Simulation summary

- sapphire (aluminum oxide), (Hf_Al + Hᵢ) complex, charge -1, C1 but nearly C3 symmetry, local vibrational mode: the 3rd highest of 3: PBEsol at r2SCAN's lattice harmonic wavenumber 1097 cm-1